Calculated properties

r2SCAN predicts that Co replacing W at the (112)[1-10] STGB in C11b WSi2 (most stable site, one solute atom per 0.82 nm²) has a shortest Co–Si interatomic distance involving the solute of 2.33 Å, a shortest Co–W interatomic distance involving the solute of 2.98 Å, a Bader charge of solute Co of -0.29 e, an atomic magnetic moment of the Co solute, Hirshfeld partitioning of 0.00 μ_B and a volume of the Voronoi polyhedron around the Co solute of 13.0 Å^3.
r2SCAN predicts that Co substituting for W at the coincidence interface of tetragonal WSi2(110) with Si-terminated 3C-SiC(111) (most stable site, one solute atom per 0.71 nm², matched at 4:9 surface cells, rotated by 0.2°, SiC strained by -1.7% and -2.5%) (remark: an idealized interface, with no sites tried inside the SiC) has a shortest Co–Si interatomic distance involving the solute of 2.43 Å, a shortest Co–W interatomic distance involving the solute of 3.05 Å, a Bader charge of solute Co of -0.42 e, an atomic magnetic moment of the Co solute, Hirshfeld partitioning of 0.00 μ_B and a volume of the Voronoi polyhedron around the Co solute of 13.2 Å^3.
r2SCAN gives Co substituting for Mo at the coincidence interface of tetragonal MoSi2(110) with Si-terminated 3C-SiC(111) (most stable site, one solute atom per 0.71 nm², matched at 4:9 surface cells, rotated by 0.1°, SiC strained by -2% and -2.3%) (remark: an idealized interface, with no sites tried inside the SiC) a shortest Co–Si interatomic distance involving the solute of 2.41 Å, a shortest Co–Mo interatomic distance involving the solute of 3.01 Å, a Bader charge of solute Co of -0.44 e, an atomic magnetic moment of the Co solute, Hirshfeld partitioning of 0.00 μ_B and a volume of the Voronoi polyhedron around the Co solute of 13.1 Å^3.